the (100) Pd4Au3Sn2 surface (C2/m) (d_slab = 8.4 Å) was studied in DFT (r2SCAN), where its density of states within about 0.2 eV of the Fermi energy equals 0.425 states/eV per atom.
MgPrGa (P-62m) was studied in DFT (r2SCAN), where its density of states within about 0.2 eV of the Fermi energy equals 0.902 states/eV per atom, its spin polarization near EF equals 48.27 % and its largest local magnetic moment (spin contribution) equals 2.159 Bohr magnetons.
Within r2SCAN+D4, a sheet of B2S2O9 (C2) (1 monolayer) is found to have an IP of 9.97 eV.
Within hybrid DFT (HSE06), Ti at the Si position (TiSi) in beta-yttrium disilicate (substitution level 1/6) is found to have a calculated max. energy gap near EF of 6.461 eV and a calculated energy gap between occupied and unoccupied states of 6.461 eV.
A neutral Sn-on-Sc antisite (SnSc) in Sc3Cu4Sn2 (P31m) (27-atom supercell) was studied in r2SCAN+SOC, where its density of states within about 0.4 eV of the Fermi energy equals 0.502 states/eV per atom.
Within OFR2, a neutral W-on-Al antisite in Nb2WAlC2 (P63mc) (48-atom cell) is found to have a density of states within about 0.4 eV of the Fermi energy of 0.409 states/eV per atom.
Measurements on CuAlSnSe4 (tetragonal) find a band gap of 1.9 eV. Within DFT (PBEsol), CuAlSnSe4 (I-4) is found to have a calculated max. energy gap near EF of 0.452 eV and a calculated energy gap between occupied and unoccupied states of 0.452 eV.
In the lab, bulk CdAs2 (tetragonal, I4122) shows a band gap of 1.0 eV. Within HISS, the (100) cadmium diarsenide surface (Pna21) (d_slab = 10.3 Å) is found to have a calculated Eg of 1.87 eV.
Within DFT (LDA), the (11-20) surface of Ti2GaN (R3m) (5.9 Å film) (remark: doubtful: it includes the strain energy of another functional's geometry) is found to have a surface energy of 2.44 J m-2.
CuMoO4-III (P-1) was studied in GW (G₀W₀@r2SCAN) (remark: not the ground state), where its calculated max. energy gap near EF equals 2.002 eV and its calculated energy gap between occupied and unoccupied states equals 2.002 eV.
Within DFT (r2SCAN), Ca2LaYGa4Si4 (C2/m) is found to have a heat of formation of -0.62 eV/atom.
Within DFT (r2SCAN), a (110) film of Sr3Pd2Ge4 (ca. 8 Å thick, in the ordered crystal's own setting, outermost Pd sites occupied by Pt) is found to have a calculated Eg of 0.00 eV.
Within DFT (r2SCAN), the (10-10) surface of Rb2AgRhCl6 (P-3m1) (12.0 Å film) is found to have an IP of 5.22 eV.
A neutral vacancy on the Al sublattice (VAl) (site 1 of 3) in InAl3PAs3 (P3m1) (pure-element reservoirs, 32-atom supercell) was studied in DFT (r2SCAN), where its E_f equals 4.63 eV.
Within SCAN+rVV10, a neutral vacancy on the Ba sublattice (VBa) in NaBa4CuC2O10 (I-42m) (pure-element reservoirs, 36-atom supercell) (remark: doubtful: it includes the strain energy of another functional's geometry) is found to have an E_f of 8.30 eV.
A neutral vacancy on the In sublattice (VIn) (site 2 of 2) in YSc2In3N6 (P4/mmm) (48-atom supercell) was studied in DFT (r2SCAN) (remark: doubtful: the moment doesn't fit the electron count, so bands are partly filled on this k-mesh), where its calculated max. energy gap near EF equals 0.310 eV and its calculated energy gap between occupied and unoccupied states equals 0.000 eV.
Within rev-vdW-DF2, a neutral Cu-on-P antisite (CuP) (site 1 of 3) in Sr2AgCu3P4 (P-4m2) (30-atom supercell) is found to have a density of states within about 0.4 eV of the Fermi energy of 0.315 states/eV per atom.
A neutral Mg-on-Be antisite (site 1 of 2) in Mg2BeCdS4 (R3m) (64-atom cell) was studied in hybrid DFT (HSE06), where its average nearest-neighbor outward relaxation at the defect site equals 0.200 Å and its displacement d_max of the most displaced host atom equals 0.205 Å.
TlCuBiCl6 (C2) was studied in DFT (PBEsol), where its ΘD (elastic) equals 114.2 K.
When bulk HfPd2In (Heusler, Fm-3m) is measured, the band gap is 0 eV (a metal, no gap). Within hybrid DFT (HSE06), the (110) HfPd2In surface (P4/mmm) (d_slab = 9.5 Å) is found to have a calculated Eg of 0.00 eV.
Within DFT (r2SCAN), a neutral vacancy on the Mg sublattice (VMg) (site 2 of 2) in Mg2AlBiO6 (R3) (40-atom supercell) is found to have an average nearest-neighbor outward relaxation at the defect site of 0.156 Å and a displacement d_max of the most displaced host atom of 0.187 Å.
Within DFT (r2SCAN), the (11-20) Co2MoSi3 surface (R3m) (d_slab = 3.8 Å) is found to have a calculated Eg of 0.00 eV.
Within GAM, a neutral vacancy on the Ga sublattice (VGa) (next to 1 As and 3 Sb) in InGa4AsSb4 (Cm) (pure-element reservoirs, 30-atom supercell) (remark: doubtful: it includes the strain energy of another functional's geometry) is found to have an E_f of 1.66 eV.
A neutral Ar interstitial in Y6P5As (C2/m) (36-atom cell, from the pure elements) was studied in r2SCAN+D3(BJ)-ATM, where its E_f equals 6.69 eV.